Q: What does r²SCAN+rVV10 give for a rearranged form of bare β-Ga2O3(010), after adsorbing 10.2 HCl per nm² (1.37 nm² cell) (remark: a rebuilt layer, which a real surface needn't reach; from a provisional projection)?
A: The mean Cl-Ga ICOHP for added chlorine bonded to 1 Ga is -6.50 eV and the avg. Cl-Ga bond order from ICOBI, added Cl on 1 Ga is 0.82.

Task: estimate the r²SCAN+rVV10 result for chlorine-modified amorphous InGaZnO4 (bare starting surface, 1.7 substitutions/nm², each replacing one O with 2 Cl) (1.16 nm² surface cell) (remark: from a provisional projection; one patch of a glass that a learned potential made).
Answer: mean Cl-Ga ICOHP for added chlorine bonded to 1 Ga -7.52 eV and avg. Cl-Ga bond order from ICOBI, added Cl on 1 Ga 0.96